PBE predicts that ordered CoGa0.5Al0.5 [P4/mmm, #123] has a density of states within about 0.2 eV of the Fermi level of 0.561 states/eV per atom and a mean Fermi velocity of 2.417 10⁵ m/s. PBEsol predicts that ordered W0.8Mo0.2C [Cm, #8] (-3% uniaxial strain along [010], other dimensions held) has a density of states within about 0.2 eV of the Fermi level of 0.155 states/eV per atom, an energy relative to the unstrained cell of 23.87 meV/atom and a uniaxial stress, positive in tension of -24.28 GPa. PBEsol gives FeCoPt2 [R3m, #160] a density of states within about 0.2 eV of the Fermi level of 1.145 states/eV per atom, a mean Fermi velocity of 3.151 10⁵ m/s, a spin polarisation near the Fermi level of -47.78 %, a largest spin moment on one atom of 2.782 μB and an energy relative to the Cmmm structure of 122.7 meV/atom. PBEsol gives PtCo3GeSi3 [Pm, #6] (remark: doubtful) a density of states within about 0.2 eV of the Fermi level of 0.339 states/eV per atom. PBEsol predicts that NiAs-type titanium monoantimonide has a density of states within about 0.2 eV of the Fermi level of 0.931 states/eV per atom. LAK gives ordered Cd0.75Zn0.25Te [Cmmm, #65] a density of states within about 0.2 eV of the Fermi level of 0.143 states/eV per atom. r2SCAN gives ZrHfCN [Cm, #8] (+2% biaxial strain in the (010) plane) a density of states within about 0.2 eV of the Fermi level of 0.239 states/eV per atom, an energy relative to the unstrained cell of 16.61 meV/atom and a mean in-plane stress, positive in tension of 10.66 GPa. r2SCAN predicts that Mg2HgZnSe4 [P4mm] has a density of states within about 0.2 eV of the Fermi level of 0.099 states/eV per atom. r2SCAN gives RuNiSi4 [P4/mmm, #123] a density of states within about 0.2 eV of the Fermi level of 0.329 states/eV per atom. r2SCAN+rVV10 gives Sc2FeAl3 [R-3m] a density of states within about 0.2 eV of the Fermi level of 0.802 states/eV per atom, a spin polarisation near the Fermi level of -25.76 % and a largest spin moment on one atom of 2.563 μB. PBE gives NaCu4Bi2 [R-3m] a density of states within about 0.2 eV of the Fermi level of 0.366 states/eV per atom. PBEsol predicts that Ag3Cu3Sn2 [Pmm2, #25] (-0.75% biaxial strain in the (001) plane) has a density of states within about 0.2 eV of the Fermi level of 0.269 states/eV per atom, an energy relative to the unstrained cell of 0.717 meV/atom and a mean in-plane stress, positive in tension of -0.856 GPa.